Computed values

Calculations on an AgGaSe2(110)/CdGeAs2(110) junction, coincidence cell 3 with r2SCAN+rVV10 with dielectric-dependent hybrid r2SCAN band edges (remark: this method missed its lab check) yield a VBM of AgGaSe2 relative to CdGeAs2 of -0.77 eV and a CBM of AgGaSe2 relative to CdGeAs2 of 0.38 eV.
With r2SCAN+rVV10 with HSE06 band edges, we obtain for an AlSb(110)/cubic CdSe(110) junction, coincidence cell 2 (remark: this method missed its lab check) a VBM of AlSb relative to CdSe of 1.11 eV and a CBM of AlSb relative to CdSe of 1.27 eV.